At the r2SCAN meta-GGA level, the random-alloy phase of CuAl$_{0.25}$In$_{0.75}$S$_2$ (I$\bar{4}$2d) shows a mean nearest neighbour distances (Al–S) of 2.29 Å and a mean nearest neighbour distances (In–S) of 2.48 Å.
At the r2SCAN with HSE06 band edges level, a substitutional F impurity at the O site (FO) in polar orthorhombic ZrO$_2$ (Wyckoff site 4a, x = 0.13, y = 0.43, z = 0.36) (remark: further charges may be stable) shows a transition level above valence band (+1/0) of 4.91 eV and a transition level below conduction band (+1/0) of 0.58 eV.